Compound & Case & Theory & Remark & C_Q(¹⁷O) [MHz] & Electric field gradient asymmetry parameter \\
\hline
low-density a-InGaZnO$_{4}$ model with ρ = 5.24 g·cm⁻³ & O atom (bonded to 1 In, 1 Ga and 1 Zn at 1.84 to 2.09 Å), defect-free quenched configuration #5 & DFT (r2SCAN) & such values missed their lab check; a learned potential made the glass & 3.77 & 0.61 \\
amorphous In-Ga-Zn oxide (In:Ga:Zn = 1:2:1) & O atom (bonded to 2 In and 1 Ga; 2.77 Å from the defect) at an O vacancy holding one H (charge +1; as H on metal; the missing O was bonded to 1 In and 2 Ga; nearest metals Ga at 1.8 Å, In at 1.9 Å, Ga at 2.2 Å, Ga at 3.6 Å and Ga at 3.7 Å) & DFT (r2SCAN) & such values missed their lab check; a learned potential made the glass; includes a lasting rearrangement of the glass & 5.22 & 0.68 \\
amorphous In-Ga-Zn oxide (In:Ga:Zn = 3:1:2) & O atom (of a hydroxyl; neighbours In at 2.11 Å (which has 5 O), In at 2.14 Å (6 O); H at 0.988 Å; 0.99 Å from the defect) at interstitial H (charge +1; as a hydroxyl; nearest metals In at 2.4 Å, In at 2.6 Å, In at 2.8 Å, In at 2.9 Å and In at 3.4 Å) & DFT (r2SCAN) & such values missed their lab check; a learned potential made the glass; the sign means little, as η is near 1 & -4.36 & 0.83 \\
amorphous 1:4:1 indium-gallium-zinc oxide & O atom (bonded to 2 In and 2 Ga; 3.55 Å from the defect) at an O vacancy holding two H (charge +2; as one H on metal and a hydroxyl; the missing O was bonded to 3 Ga; nearest metals Ga at 1.8 Å, Ga at 2.4 Å, Ga at 2.8 Å, Ga at 2.9 Å and Ga at 3.1 Å) & DFT (r2SCAN) & such values missed their lab check; a learned potential made the glass; the sign means little, as η is near 1 & -2.08 & 0.95 \\